Simulation summary

Compound & Space group & System & Method & Result \\
\hline
Si2CGe & I-42d & - & HSE06 & theoretical E_g (direct) 1.169 eV \\
KInSe & Cmcm & - & LDA & mean atomic volume 29.4 Å³/atom \\
PtTe2 & P-3m1 & ε_[11-20] = -0.5%, uniaxial & r²SCAN & softest optical mode frequency at q = 0 (negative if unstable) 110.5 cm^-1 \\
Ni3Sn & P6_3/mmc & - & BEEF-vdW & softest optical mode frequency at q = 0 (negative if unstable) 94.07 cm^-1 \\
WMoS3Se & P3m1 & +3.6% uniaxial deformation along [0001], cell otherwise fixed & Hartree-Fock & theoretical E_g (direct) 5.597 eV \\
Pb2CrSbO6 & C2/m & - & optPBE-vdW & maximum atom-resolved spin moment 2.741 μB \\
Mn2Ni3Cu & P4/mmm & with the lattice vectors of Mn2Pd3Cu & PBEsol+SOC & total magnetic moment per atom 0.00 Bohr magnetons per atom \\
MgCu2O4 & Pmna & - & DD-r2SCANH & theoretical E_g (direct) 2.283 eV \\